Calculated properties

| crystal | space group | system | functional | result |
|---|---|---|---|---|
| OsIrSbTeSeS(100) surface | Pc | - | r2SCAN | surface energy 1.08 J/m2 |
| Lu2O2Te | Pnma | - | r2SCAN | volume 17.8 Å³/atom |
| GdSb8B7F64(001) surface | Cm | - | r²SCAN+rVV10 | surface energy 0.10 J/m2 |
| HfTeO5 | P-1 | - | an optimally tuned hybrid with spin-orbit coupling | calculated band gap 5.12 eV |
| ZnBeScAlO5 | Pbam | - | TASK | calculated excess of the least direct gap over the band gap in TASK 0.00 eV |
| AgYCa2Te4 | I4/mmm | - | r²SCAN+rVV10 | density 5.37 g/cm³; energy above competing phases 48 meV/atom; cohesive energy 4.20 eV/atom |
| Al2Ti6N(101) surface | I4/mmm | - | r2SCAN | surface energy 1.96 J/m2 |
| SnIn4MgTe4I3Br | P3m1 | - | r2SCAN | formation energy -0.68 eV/atom |
| BeNiCoSi | F-43m | hydrogen in an interstitial position | r2SCAN | binding energy of one added H atom -1.62 eV; volume that one added H atom takes up 3.6 Å³; change of the cell's net moment with one H atom added -0.09 μB |
| KZr2N3 | P-3m1 | - | r2SCAN | density 5.12 g/cm³; energy above competing phases -128 meV/atom; cohesive energy 5.98 eV/atom |
| V16RbS4 | Cmmm | face: (1 0 0) | r2SCAN | mean surface energy of the equilibrium shape 0.70 J/m²; share of the equilibrium shape on its main form of face 71 %; elongation of the equilibrium shape 1 |
| HgAgNb(001) surface | Cmme | - | r2SCAN | surface energy 0.43 J/m2 |
| Zn4Ir3Os5WTa3 | R3m | - | r2SCAN | formation energy -0.33 eV/atom |
| Ga6La4O15 | Ima2 | - | r²SCAN+rVV10 | density 6.00 g/cm³; energy above competing phases 35 meV/atom; cohesive energy 5.94 eV/atom |
| TaTi2N3 | P-3m1 | - | r2SCAN | volume 9.9 Å³/atom |
| Ba4O3 | R-3m | neutral O vacancy | r²SCAN+rVV10 | change of the net moment by a vacancy 0.00 μB |